[r2SCAN+rVV10] YIn2N3 (#36): magnetic moment per atom = 0.00 μB per atom
[DFT (r2SCAN)] Ba2Mn2O5 (#5): magnetic moment per atom = 0.00 μB per atom
[DFT (r2SCAN)] Rb3AgO (#221): magnetic moment per atom = 0.00 μB per atom
[DFT (r2SCAN)] Li3NbO3 (Pmn21): magnetic moment per atom = 0.00 μB per atom
[r2SCAN+rVV10] bismuth telluride (#12): magnetic moment per atom = 0.00 μB per atom
[DFT (r2SCAN)] MnRhAl2 (#139): magnetic moment per atom = 0.00 μB per atom
[r2SCAN+U] neodymium orthoferrite perovskite (remark: 4f moments left out): magnetic moment per atom = 0.00 μB per atom
[r2SCAN+U] copper(II) chloride (#88): magnetic moment per atom = 0.33 μB per atom